Calculated properties

Compound; System; Theory; Remark; Result
bilayer of GaSe-type In2SeTe (Se-In-In-Te from the bottom) on GaSe-type In2SeTe (Te-In-In-Se from the bottom) in AbbA AccA stacking; site letters run upward through the stack, cations lowercase and anions uppercase; rev-vdW-DF2; "not checked against measurements; sensitive to the choice of valence shells"; "stacking energy relative to AbbA BaaB 99.47 meV per unit cell; interlayer spacing d (between the facing atomic planes) 3.825 Å"
a bilayer of GaSe-type Ga2SSe (Se-Ga-Ga-S from the bottom) on GaSe in AbbA AccA stacking; sites lettered from the bottom, anions in capitals, strained to a common lattice; r²SCAN+rVV10; not checked against measurements; "stacking energy relative to AbbA BaaB 64.13 meV per unit cell; interlayer spacing d (between the facing atomic planes) 3.946 Å; dipole potential step (upper vacuum relative to lower vacuum) -220.9 mV"